According to PBEsol on r²SCAN geometries, dissolved Ag in Rh (Fm-3m) (remark: the same calculation in r2SCAN missed its lab check on differences between solutes) has an equilibrium activation energy of diffusion by vacancies, from its most stable site of 3.98 eV.
At the optB86b-vdW on r²SCAN geometries level, dissolved Mo in Re (P63/mmc) (remark: the same calculation in r2SCAN missed its lab check on differences between solutes) shows an equilibrium activation energy of diffusion by vacancies, from its most stable site of 4.90 eV.
At the optB86b-vdW on r²SCAN geometries level, Ru dissolved in iridium (Ir) (Fm-3m) (remark: the same calculation in r2SCAN missed its lab check on differences between solutes) shows an equilibrium activation energy of diffusion by vacancies, from its most stable site of 4.51 eV.